First-principles data

[r²SCAN on HSE06 geometries] A-La2O3, Zn substituting for La (Zn_La), charge 0, spin 1/2, about Cs symmetry, nucleus: La with 7 O at 2.34 to 2.79 Å, 2.75 Å from the atom with the most spin, mean of 2 alike (remark: a lower, rearranged state exists; the isotropic part lacks core polarization): ¹³⁹La isotropic hyperfine coupling constant = -17.3 MHz, lanthanum-139 axial hyperfine parameter b (with A∥ = a + 2b) = -1.06 MHz